Computed values

TASK run on interstitial O near the interface of SiO2 on the polar faces of 4H-SiC, 5.0 Å into the amorphous SiO2 from interface 2, the C face, (000-1), of 4H-SiC against SiO2, bonded to 2 Si at charge 0, bonded to 2 Si at charge -2 (remark: one site in one model; includes a wider rearrangement of the stack; the defect moves or rebonds away from this site; not converged with the cell's size; its depth differs with its charge; the same calculation in HSE06 missed its lab check) finished: effective electron correlation energy, U_eff, of the defect in charge state -1 = 0.78 eV
r²SCAN run on hexagonal MoC (molybdenum monocarbide) in P6̄m2, substitutional Re impurity at the Mo site (ReMo) (remark: not checked against measurements) finished: defect formation energy of dissolved Re, chemical potentials fixed by bulk Re and bulk Mo = 0.00 eV
PBE0-D3(BJ)//ωB97X-D3(BJ) run on TaH₂Br₃ + SiH₄ → TaH₃Br₂ + SiH₃Br (gas-phase ligand exchange) (remark: not checked against measurements) finished: enthalpy change of the reaction at 298 K = 72.3 kJ mol⁻¹
r2SCAN+rVV10 run on HF-loaded (8.1 per nm²) GaN(101̄0) with one NH₂ bound to each top Ga and one H bound to each top N, surface unit cell of 0.99 nm² finished: initial mean Bader charge on lifted surface N with 1 bonds to added H = -1.31 e, average Bader atomic charge after the modification, for lifted surface N bonded to 1 of the added H = -1.13 e
r²SCAN run on In-Ga-O in the amorphous phase (In:Ga at. ratio 3:1), O atom (bonded to 2 In and 1 Ga; 2.56 Å from the defect) at an O vacancy (charge +2; the missing O was bonded to 3 In and 1 Ga; nearest metals Ga at 2.0 Å, In at 2.3 Å, In at 2.7 Å, In at 2.8 Å and In at 3.1 Å) (remark: not checked against measurements; a learned potential made the glass; without the cell's charged background, about 0.2 eV higher per unit of positive charge; with the core hole its sign may differ) finished: O 1s BE shift (initial state only) vs. mean O BE of the defect-free film = 0.31 eV, initial-state O 1s core-level binding energy shift relative to the same atom in the defect-free structure = 0.59 eV
HISS run on C on O's site near the interface of amorphous HfO2 on amorphous In2O3, 6.4 Å into the amorphous In2O3 from interface 1 (remark: one site in one model; a metastable level in HSE06; includes a wider rearrangement of the stack; an unsure charge correction; the same calculation in HSE06 missed its lab check) finished: E_t − E_v (+5/+4), a-In₂O₃ = 1.66 eV
PBEsol at r2SCAN's lattice run on ZnO (zinc(II) oxide), Ga–N complex (GaZn–NO), charge 0, Cs symmetry, local vibrational mode: the highest of 4, mainly a stretch of Ga-N (remark: its lab check passed, but had no case like this) finished: mode frequency (harmonic) = 709 cm-1
optB86b-vdW on r2SCAN geometries run on orthorhombic ZrSi₂ (zirconium disilicide) in Cmcm, In diffusing by the vacancy mechanism, Si-site substitution with a V_Si partner, c < a < b setting, rich conditions bounded by elemental references or zero vacancy formation energy, other phases neglected (remark: the same calculation in r2SCAN missed its lab check; diffusion in real samples may be far faster) finished: Zr-rich activation energy for diffusion via equilibrium vacancies = 1.03 eV, Si-rich activation energy for diffusion via equilibrium vacancies = 2.04 eV
r2SCAN+rVV10 run on supported Mg_2 cluster on bare m-HfO₂(1̄11), lowest-energy 2D structure, lying flat finished: minimum Mg-Mg interatomic distance in the cluster = 2.97 Å, minimum distance to surface O atoms = 1.98 Å, cluster net charge from Bader analysis = 1.30 e, net Hirshfeld spin moment of the cluster = 0.1 μB, cluster–substrate binding energy excluding the relaxation of the detached cluster (positive = bound) = 2.12 eV
TASK on r2SCAN+rVV10 geometries run on a shorted capacitor of polar (Pca21) Hf0.5Zr0.5O2 (001) between N-ended HfN(111) electrodes, 8 cation planes thick, ordered alloy, rock-salt HfN strained to fit the film, abrupt single-domain model, polarization counted from cubic fluorite (remark: the same calculation in HSE06 missed its lab check; the electrode is strained by up to 5.3%; an electrode reconstructed; sensitive to spin) finished: electron Schottky barrier height with polarization pointing away from the interface = 1.52 eV, electron Schottky barrier height with polarization pointing toward the interface = 0.60 eV, p-type SBH (polarization away from the interface) = 3.79 eV, p-type Schottky barrier with polarisation pointing towards the interface = 4.70 eV
rev-vdW-DF2 run on outdiffusion of oxygen at the ScSi(010) surface with Sc termination, b > a > c, O adlayer at 5.2 atoms nm⁻², 3 per cell, its weakest-bound atom from the most stable site 2.15–4.3 Å deep to the most stable site no deeper than 2.15 Å, other adatoms left on the surface (remark: not checked against measurements; metastable, as a structure with a displaced host atom lies lower; the saddle leads to a state with a displaced host atom) finished: effective barrier for the overall process, ZPE not included = 0.83 eV
ωB97M-V/SMD//B3LYP-D4 with 12 explicit outer waters plus a DLPNO-CCSD(T) correction found without them run on reaction [Te(C₄H₃O₆)(OH)₄]⁻(aq) ⇌ [Te(C₄H₂O₆)(OH)₄]²⁻(aq) + H⁺(aq), ligand, in any protonation state: L-tartrate (remark: the same calculation in ωB97M-V/SMD missed its lab check; the method's mean absolute error on like measurements is 1.9 log units) finished: −log₁₀ K_a (T = 25 °C) = 0.8
RPBE//r2SCAN+rVV10 run on Si(100)(2×1) with two H atoms per dimer (one on each Si), etch step (*Si)2(*SiH)Si• + SF4(g) → (*Si)2(*SiH)SiF + SF3(g) (the dangling bond taking F from SF4), 1.18 nm² supercell (remark: r2SCAN+rVV10 missed its lab check on barriers; semilocal DFT tends to lower or remove radicals' barriers) finished: reaction barrier measured from the adsorbed initial state = 0.44 eV, transition state energy E_TS referenced to the free reactants = 0.45 eV, E_a,rev (from adsorbed products) = 1.53 eV
PBEsol on HSE06 geometries run on 4H-silicon carbide, substitutional vanadium impurity at the Si site adjacent to a C self-interstitial, 4H polytype, charge 0, spin 1/2, on the quasi-cubic site of Si, about Cs symmetry, nucleus: V with 5 C at 1.87 to 2.04 Å, part of the defect and with the most spin finished: spin-up minus spin-down electron count in the atom's Voronoi cell = 0.505 electrons
r2SCAN+rVV10//rev-vdW-DF2 run on CF₃C(O)O* → CF₃CO* + O* on Rh(100) (remark: not checked against measurements) finished: reaction energy with each species adsorbed separately = -0.44 eV
TASK run on Zr on Al's site near the interface of amorphous ZrO2 on amorphous Al2O3, 0.8 Å into the amorphous Al2O3 from interface 1, at a site bonded to 5 O (remark: one site in one model; includes a wider rearrangement of the stack; not converged with the cell's size; the same calculation in HSE06 missed its lab check) finished: effective electron correlation energy, U_eff, of the defect in charge state 0 = -0.10 eV
PBEsol run on cubic Ir (iridium) in Fm3̄m, [11̄0]-oriented step edge on the (110) face, unreconstructed monolayer-high step modeled by a (5 5 1̄) vicinal slab with 9.6 Å terraces, site-averaged over Ir having 11 neighbors within a radius of 3.25 Å finished: atomic shift from the bulk-truncated position perpendicular to the vicinal plane (positive toward the vacuum) = 0.06 Å, mean bond strain with respect to the bulk crystal = -0.2 %, centre of the occupied d band (ε_d − E_F) = -3.68 eV
ωB97M-V/SMD//B3LYP-D4 run on first transition state in the aqueous cleavage of the Si-F bond of Si(OH)3-F by water, 4 further explicit waters, in pure water, associative path; at this point: Si-O forms finished: Si–F(leaving group) Wiberg bond index = 0.56, q_IAO(central Si) = 1.95 e, leaving-fluorine IAO charge = -0.62 e, Si-O Wiberg bond order (forming bond) = 0.21
RPBE-D3//r2SCAN+rVV10 run on Hf(NMe2)4 adsorbed on GaAs(100)-(2×2), ending in As-S pairs, coverage 0.78 × 10¹⁴ cm⁻², molecular state (remark: not checked against measurements; a bond of the surface opens) finished: E_ads (negative for stable adsorption) = -1.03 eV
r²SCAN run on amorphous-phase Ga₂O₃, O atom (bonded to 3 Ga; 3.57 Å from the defect) at an O vacancy holding one H (charge -1; as H on metal; the missing O was bonded to 3 Ga; nearest metals Ga at 1.9 Å, Ga at 2.0 Å, Ga at 2.2 Å, Ga at 3.0 Å and Ga at 3.2 Å) (remark: not checked against measurements; a learned potential made the glass; metals trap two of the electrons; without the cell's charged background, about 0.2 eV higher per unit of positive charge; with the core hole its sign may differ) finished: O 1s BE shift (initial state only) vs. mean O BE of the defect-free film = 0.05 eV, initial-state O 1s core-level binding energy shift relative to the same atom in the defect-free structure = -0.03 eV
LAK on r2SCAN geometries run on amorphous oxide with a metal composition of In:Ga:Zn = 4:2:3, O atom (neighbours Zn at 1.91 Å (which has 4 O), Zn at 1.97 Å (4 O), In at 2.15 Å (5 O), In at 2.36 Å (6 O); 2.5 Å from the defect) at an O vacancy with one H 3.5 Å away (charge 0; as H on metal; the missing O was bonded to 1 In, 1 Ga and 2 Zn; the metals nearest to the vacant site are In at 1.7 Å, In at 2.2 Å, In at 2.3 Å, Zn at 2.9 Å and Ga at 3.4 Å) (remark: a learned potential made the glass; this form is never the stable one in HSE06) finished: local s spin magnetization inside the PAW sphere = 0.003 electrons, atomic p spin population (PAW sphere) = 0.042 electrons
transition-state theory with Eckart tunneling on ωB97M-V//ωB97X-D3(BJ) run on vapor-phase conversion of SiBr₄ and CH₃ into SiBr₃ and CH₃Br by an abstraction mechanism finished: log10 of the bimolecular rate constant in cm³/(molecule·s) at 200 °C (high-pressure limit) = -22.2
optB88-vdW//rev-vdW-DF2 run on WBr5 adsorbed on Si-terminated tetragonal WSi2(112) precovered with 6.4 Cl per nm², 1.24 nm² cell (remark: the same calculation in rev-vdW-DF2 missed its lab check on clean surfaces; the surface itself rearranges; the layer rearranges into a higher form than its reference, and a lower one may exist; the layer has a lower arrangement that the search missed; may include a further rebuilding of the surface) finished: adsorption energy (negative values indicate binding) = -0.86 eV
HSE06 run on C-type yttria, N–N complex (NO–NO), charge -1, spin 1/2, about C2 symmetry, nucleus: O with 4 Y at 2.28 to 2.32 Å, 4.59 Å from the atom with the most spin, mean of 2 alike (remark: this charge is never the stable one) finished: ¹⁷O hyperfine coupling (A_xx + A_yy + A_zz)/3 = -4.02 MHz, electron–nuclear dipolar coupling constant T for ¹⁷O (A∥ = A_iso + 2T) = -1.49 MHz, ¹⁷O quadrupole coupling constant = -0.72 MHz, η_EFG = 0.75, spin-up minus spin-down electron count in the atom's Voronoi cell = 0.009 electrons, integrated s spin density inside the atomic PAW sphere = 0.001 electrons
LDA on r2SCAN+rVV10 geometries run on a free-standing (111) film of 6 cation layers cut from monoclinic (P21/c) Hf0.5Zr0.5O2, Hf and Zr in alternate planes, bare, doped with 2 N for O and 1 O vacancy per 49 Å² cell, dopants in the outermost cation layer (remark: the same calculation in r2SCAN+rVV10 missed its lab check) finished: segregation energy relative to dopants at the film center (negative when segregation is favored) = -0.605 eV per N
HSE06-D3(BJ)//r2SCAN+rVV10 run on (111)-oriented bixbyite In₂O₃ with a clean surface, ligand transfer O* + SOBr2 → O-SOBr* + Br*, which hands Br to a top In atom (originally bonded to 5 O), surface unit cell of 1.78 nm² (remark: not checked against measurements; the ligand ends on another atom) finished: product energy relative to the isolated reactants, at the most favourable site found = -3.12 eV
r²SCAN run on amorphous oxide with a metal composition of In:Ga:Zn = 2:3:1, O atom (bonded to 1 In, 1 Ga and 1 Zn; 3.42 Å from the defect) at interstitial H (charge -1; as H on metal; nearest metals Ga at 1.7 Å, Zn at 1.7 Å, Ga at 2.5 Å, In at 3.5 Å and In at 3.6 Å) (remark: such values missed their lab check; a learned potential made the glass; usually not the lowest form at this charge; includes a lasting rearrangement of the glass) finished: ¹⁷O NMR quadrupolar coupling parameter C_Q = 5.72 MHz, quadrupolar asymmetry = 0.28
TASK on r2SCAN geometries run on GaN:Hf (P6_3mc, N_Hf = 6.1×10²⁰ cm⁻³, substitutional on 1.39% of the Ga sublattice), regularly spaced neutral dopants, constrained to the pristine r2SCAN cell, no SO coupling (remark: not checked against measurements) finished: mean energy of the Hf d level in the conduction band relative to the VBM = 5.15 eV, lower edge of the resonant Hf d level in the CB with respect to the VBM = 4.98 eV, top of the Hf d states in the conduction band, measured from the valence band maximum = 5.46 eV, degree of filling of the Hf d-derived band lying in the conduction band = 0.0 %, Hf-projected weight of the Hf d resonance in the conduction band = 45 %
RPBE//rev-vdW-DF2 run on reaction SiH3N(CH3)2* → N(CH3)2* + SiH3* on Ni/Si-terminated NiSi(111) precovered with 1.9 (EtCp) per nm², 1.54 nm² surface supercell (remark: any barrier to entering the layer is left out) finished: saddle-point energy with respect to the gaseous reactant = 0.82 eV
r2SCAN on HSE06 geometries run on AlN (aluminum nitride), O–Y complex (ON–YAl), charge 0, spin 1/2, about C1 symmetry, nucleus: N with 4 Al at 1.87 to 1.90 Å, 1.9 Å from the atom with the most spin (remark: this charge is never the stable one; in a test radical the isotropic part was over 25% off the all-electron value) finished: ¹⁴N Fermi contact hyperfine constant = 37.8 MHz, ¹⁴N anisotropic hyperfine constant b (A∥ = a + 2b) = 2.20 MHz
G0W0@ωB97X-D3(BJ)//ωB97X-D3(BJ) run on gaseous WS3, name: tungsten trisulfide (remark: not checked against measurements) finished: ionisation energy of occupied level 1, counted from the highest, degenerate levels grouped = 8.9 eV, ionisation energy of occupied level 2, counted from the highest, degenerate levels grouped = 9.9 eV, ionisation energy of occupied level 3, counted from the highest, degenerate levels grouped = 11.0 eV, ionisation energy of occupied level 4, counted from the highest, degenerate levels grouped = 11.6 eV, ionisation energy of occupied level 5, counted from the highest, degenerate levels grouped = 12.1 eV, ionisation energy of occupied level 6, counted from the highest, degenerate levels grouped = 12.1 eV
PBE0-D3(BJ)/SMD//B3LYP-D4 with no outer waters run on cathodic half-reaction [TeO₂F₂(OH)₂]²⁻ + 2 H⁺ + 2 e⁻ → [TeO₂F₂]²⁻ + 2 H₂O in aqueous medium (remark: the same calculation in ωB97M-V/SMD missed its lab check; the method's mean absolute error on like measurements is 0.38 V) finished: standard redox potential (vs. SHE) = 1.08 V